Calculated properties

Calculations on CoH6C4O6 [P2_1/c, #14] with derived from the RPA on the spins' coupling (on r²SCAN+U's orbitals) (remark: too small to rank the orders) yield a lead of the best antiparallel order over parallel spins by the RPA of 4.7 meV per magnetic atom.
Calculations on AlCrMgS4 [Imma, #74] with HSE06 yield a calculated band gap of 2.79 eV.
With r²SCAN+rVV10, we obtain for the (021) LiSe2Sn surface [Cm, #8] a surface energy of 0.46 J/m2.
With r2SCAN, we obtain for InPt5Si [P4/mmm, #123] a net moment of 0.00 μB/atom.
Calculations on B2C3Th3 [P2/m, #10] with r2SCAN yield a net moment of 0.00 μB/atom.
Calculations on the (010) RhTi5 surface [Cmcm, #63] with r2SCAN yield a work function of 3.94 eV.
With HSE06, we obtain for O3ScV [R-3, #148] (remark: the magnetic order is undecided) a net moment of 0.00 μB/atom.
With PBEsol, we obtain for Ga8Ni3Y3 [Cm, #8] a shear modulus of 51 GPa and a Young's modulus of 130 GPa.
Calculations on HLiO3PTl [C2, #5] with G0W0 with spin-orbit coupling yield a calculated band gap of 6.16 eV.
With r2SCAN, we obtain for the (22-1) surface of ZnBe2Te3 [Cc] a surface energy of 0.53 J/m2.
Calculations on CoCrO4 [Cmcm] (double counting: following, bands: pbesol, kelvin: 600) with PBEsol+DMFT at 600 K with no U on the anions yield a magnetic ions' share of the states at the poorer edge of the gap by DMFT, taken as 0 if there is no gap or a wide band sets it of 15 %.
Measurements on BaF2 (Fm-3m) find a formation enthalpy of -1209 kJ/mol (298 K). Calculations on cubic BaF2 with r²SCAN+U yield an energy of formation of -4.20 eV/atom.
With r2SCAN, we obtain for As7Cu9La2Mn3 [P-6, #174] a magnetisation with spins free to turn of 0.00 T and a lead of the lowest order, collinear or not, over parallel spins of 110 meV per magnetic atom.
With AFQMC on cohesion (with the RPA's size correction), we obtain for GeIn2MgN4 [I-4, #82] a cohesive energy by AFQMC of 4.164 eV per atom and a share of the cohesive energy that comes from correlation of 52 %.
Calculations on N3OTi3 [I-43m, #217] with r2SCAN yield a volume of 10.7 Å³/atom.
Calculations on AsCaLiO4 [Pnma, #62] with r2SCAN yield a net moment of 0.00 μB/atom.
With r2SCAN, we obtain for MnN2Sr [Pbca, #61] a volume of 14.3 Å³/atom.
Calculations on As4Mn5 [Cmc2_1, #36] with r2SCAN yield a shear modulus of 36 GPa and a Young's modulus of 92 GPa.
In the lab, B2FeMo2 (P4/mbm) shows a density of 8.441 g/cm³. With r2SCAN, we obtain for B2FeMo2 [P4/mbm, #127] a density of 8.50 g/cm³, an energy above competing phases of -34 meV/atom, a cohesive energy of 6.10 eV/atom and a states at Fermi level of 0.38 per eV per atom.
Calculations on BrNdOs [P-3m1, #164] with vdW-DF-cx (remark: 4f moments left out) yield a net moment of 0.00 μB/atom.
Calculations on FeMg4O5 [C2/m, #12] with r²SCAN+U yield an energy of formation of -2.72 eV/atom.
With r²SCAN+rVV10, we obtain for Hf2Fe3Si [P63/mmc] a shear modulus of 117 GPa and a Young's modulus of 286 GPa.
With r2SCAN, we obtain for BMn6Si2 [P-62m, #189] a density of 6.12 g/cm³, an energy above competing phases of 38 meV/atom, a cohesive energy of 4.19 eV/atom and a states at Fermi level of 0.44 per eV per atom.
Calculations on AlNTi3 [Pm-3m, #221] with the RPA on the bulk modulus (on r²SCAN's orbitals) yield a bulk modulus by the RPA of 164.3 GPa.
Calculations on InO4Ru [P2/c, #13] with r2SCAN yield a largest atomic moment of 1.40 μB, a magnetisation of 0.00 T and a lead of parallel spins over the best other order of -82 meV per magnetic atom.
Calculations on AsErOZn [P4/nmm, #129] with r2SCAN yield a bulk modulus of 87 GPa.
Calculations on BaNNi [Pnma, #62] with r2SCAN yield a bulk modulus of 62 GPa.
Calculations on the (10-1) MnRh4Sn6 surface [I-42m, #121] with r2SCAN yield a surface energy of 1.09 J/m2.
With r2SCAN, we obtain for Au4LaSr3 [Im-3m, #229] a volume of 27.1 Å³/atom.
Calculations on BaFMgSb [P4/nmm, #129] with G0W0 from r²SCAN, before the exciton yield a calculated band gap by G0W0, before the exciton of 2.26 eV.
With r2SCAN, we obtain for the (310) surface of antiperovskite Mn3RhN [Pm-3m] a surface energy of 1.79 J/m2.
With r2SCAN, we obtain for ScMn6Si6 [P6/mmm] a density of 5.35 g/cm³, an energy above competing phases of 2 meV/atom, a cohesive energy of 4.38 eV/atom and a states at Fermi level of 0.21 per eV per atom.